wurtzite zinc(II) oxide, F-on-O substitution (F_O), charge state +1, free-carrier scattering neglected, defect concentration 1 × 10²⁰ cm⁻³ by r2SCAN + T-matrix and Boltzmann transport (remark: this method missed its lab check on dopants that give free carriers; the defect's scattering is probably a little low; the longest shear waves are probably too slow) -> mean phonon-defect scattering rate at 0.5 THz (force-constant perturbation only) 0.0070 ns⁻¹, mean phonon-defect scattering rate at 1 THz (force-constant perturbation only) 0.11 ns⁻¹
zincblende Ge0.5Si0.5, Na interstitial (Na_i), ordered structure, +1 charge state, defect concentration 1×10²⁰ cm⁻³, electron-phonon scattering neglected by r2SCAN + T-matrix and Boltzmann transport (remark: this method missed its lab check on dopants that give free carriers; the real, disordered material conducts heat much less well) -> mean phonon-defect scattering rate at 0.5 THz (force-constant perturbation only) 0.0027 ns⁻¹, mean phonon-defect scattering rate at 1 THz (force-constant perturbation only) 0.048 ns⁻¹, mean phonon-defect scattering rate at 1.5 THz (force-constant perturbation only) 0.29 ns⁻¹, mean phonon-defect scattering rate at 2 THz (force-constant perturbation only) 1.3 ns⁻¹, mean phonon-defect scattering rate at 3 THz (force-constant perturbation only) 32 ns⁻¹, mean phonon-defect scattering rate at 4 THz (force-constant perturbation only) 75 ns⁻¹